DFT results

Al1 Cr2 V3 (space group P4/mmm, no. 123) by PET-OMat-S (machine-learned potential) → wavenumber of the lowest-lying optical phonon at the Brillouin zone centre (negative if imaginary) 88.26 cm^-1
As5 Ga6 Sb1 (space group P3m1, no. 156) by MACE-MPA-0+D3(BJ) (machine-learned potential) → wavenumber of the lowest-lying optical phonon at the Brillouin zone centre (negative if imaginary) 33.53 cm^-1
InSe, sheet by GGA-PBEsol → wavenumber of the lowest-lying optical phonon at the Brillouin zone centre (negative if imaginary) 36.38 cm^-1
Cu2 Pd5 Sb1 (space group I4/mmm, no. 139) by PET-OMat-S (machine-learned potential) → wavenumber of the lowest-lying optical phonon at the Brillouin zone centre (negative if imaginary) 93.69 cm^-1
Cu3 Hg1 Pd1 (space group C2/c, no. 15) by GGA-PBEsol → wavenumber of the lowest-lying optical phonon at the Brillouin zone centre (negative if imaginary) 37.89 cm^-1
TiPtNiGa (space group F-43m) by PET-OMat-S (machine-learned potential) → wavenumber of the lowest-lying optical phonon at the Brillouin zone centre (negative if imaginary) 41.18 cm^-1
TlZnSbBr6 (space group P312) by GGA-PBEsol → wavenumber of the lowest-lying optical phonon at the Brillouin zone centre (negative if imaginary) 18.92 cm^-1, one-third of the trace of the high-frequency dielectric tensor 4.912, n_avg (long-wavelength limit, mean over directions) 2.216
Ir1 Ni4 Ru1 Si6 (space group Pmm2, no. 25) by GGA-PBEsol → wavenumber of the lowest-lying optical phonon at the Brillouin zone centre (negative if imaginary) 67.19 cm^-1
C8H5ClP4 (space group P-1) by PET-OMat-S+D3(BJ) (machine-learned potential) → wavenumber of the lowest-lying optical phonon at the Brillouin zone centre (negative if imaginary) 45.65 cm^-1
ScTaCo (space group P4/nbm) by GGA-PBEsol → wavenumber of the lowest-lying optical phonon at the Brillouin zone centre (negative if imaginary) 51.40 cm^-1
ZrWGe (space group P4/nmm) by MACE-MPA-0 (machine-learned potential) → wavenumber of the lowest-lying optical phonon at the Brillouin zone centre (negative if imaginary) 99.59 cm^-1
Al2 Cu1 Pt3 (space group P3m1, no. 156) by GGA-PBEsol → wavenumber of the lowest-lying optical phonon at the Brillouin zone centre (negative if imaginary) 41.17 cm^-1
hexagonal uranium disilicide, (101̄0) biaxial strain, ε = +3% by r²SCAN → wavenumber of the lowest-lying optical phonon at the Brillouin zone centre (negative if imaginary) 158.6 cm^-1
Cr1 Nb2 Si6 (space group C222, no. 21) by MACE-MPA-0 (machine-learned potential) → wavenumber of the lowest-lying optical phonon at the Brillouin zone centre (negative if imaginary) 168.9 cm^-1
C3H3IN2O3 (space group P21/m), at 4.5 GPa by r2SCAN+D3(BJ) → wavenumber of the lowest-lying optical phonon at the Brillouin zone centre (negative if imaginary) 58.88 cm^-1
I4 K1 Tl3 (space group Cmmm, no. 65) by LDA → wavenumber of the lowest-lying optical phonon at the Brillouin zone centre (negative if imaginary) 15.34 cm^-1
Hf1 Li4 S4 (space group I4̄2m, no. 121) by PET-OMAD-S (machine-learned potential) → wavenumber of the lowest-lying optical phonon at the Brillouin zone centre (negative if imaginary) 112.0 cm^-1
C₂H₇ClN₄O₄Se (space group P1̄, no. 2) by rVV10 → wavenumber of the lowest-lying optical phonon at the Brillouin zone centre (negative if imaginary) 41.76 cm^-1
PtPdAuGa (space group P4mm) by GGA-PBEsol → wavenumber of the lowest-lying optical phonon at the Brillouin zone centre (negative if imaginary) 71.81 cm^-1
Bi2 Cl1 Gd1 O4 (space group P4/mmm, no. 123), (001) biaxial strain, ε = -2% by MACE-MPA-0 (machine-learned potential) → wavenumber of the lowest-lying optical phonon at the Brillouin zone centre (negative if imaginary) 57.68 cm^-1
Zr3VAu2 (space group Cm) by PET-MAD-S 1.6 (machine-learned potential) (remark: doubtful: it relaxed to a cell whose proportions differ from the given one's by over 8%) → wavenumber of the lowest-lying optical phonon at the Brillouin zone centre (negative if imaginary) 58.38 cm^-1
C₂₀H₈Cl₄N₂ (space group P2₁/c, no. 14) by rVV10 → wavenumber of the lowest-lying optical phonon at the Brillouin zone centre (negative if imaginary) 27.76 cm^-1
As1 Pa1 Te1 (space group P4/nmm, no. 129) by SevenNet-l3i5 (machine-learned potential) → wavenumber of the lowest-lying optical phonon at the Brillouin zone centre (negative if imaginary) 46.60 cm^-1
In1 P1 S2 Se2 (space group P1, no. 1) by PET-OMat-S (machine-learned potential) → wavenumber of the lowest-lying optical phonon at the Brillouin zone centre (negative if imaginary) 50.79 cm^-1
Yb4P2O (space group I4/mmm) by GGA-PBEsol → wavenumber of the lowest-lying optical phonon at the Brillouin zone centre (negative if imaginary) 53.85 cm^-1, onset energy of strong light absorption (abs. coeff. 10/μm) 1.995 eV, power reflection coefficient at 589 nm 32.62 %, index of refraction at 589 nm 3.552, k at 589 nm 0.605, index of refraction at 193 nm 1.565
Ge2 Ni3 Ru3 Si2 (space group Cm, no. 8) by PET-OMat-S (machine-learned potential) → wavenumber of the lowest-lying optical phonon at the Brillouin zone centre (negative if imaginary) 72.17 cm^-1
Al3 As2 In4 P5 (space group R3m, no. 160) by PET-MAD-S 1.6 (machine-learned potential) → wavenumber of the lowest-lying optical phonon at the Brillouin zone centre (negative if imaginary) 32.59 cm^-1
Ir1 Mg2 O6 Zn1 (space group R3, no. 146) by MACE-MPA-0 (machine-learned potential) → wavenumber of the lowest-lying optical phonon at the Brillouin zone centre (negative if imaginary) 99.92 cm^-1
Cd2 Cl8 K2 Pd1 (space group C2/m, no. 12) by PET-OMat-S (machine-learned potential) → wavenumber of the lowest-lying optical phonon at the Brillouin zone centre (negative if imaginary) -55.30 cm^-1
Ag6 Cd1 In1 (space group P4/mmm, no. 123) by GGA-PBEsol → wavenumber of the lowest-lying optical phonon at the Brillouin zone centre (negative if imaginary) 73.03 cm^-1
Fe3 N2 (space group R3̄c, no. 167) by SevenNet-0 (machine-learned potential) → wavenumber of the lowest-lying optical phonon at the Brillouin zone centre (negative if imaginary) 58.57 cm^-1
Al1 Co2 Cu1 (space group P4/mmm, no. 123) by GGA-PBEsol → wavenumber of the lowest-lying optical phonon at the Brillouin zone centre (negative if imaginary) 153.4 cm^-1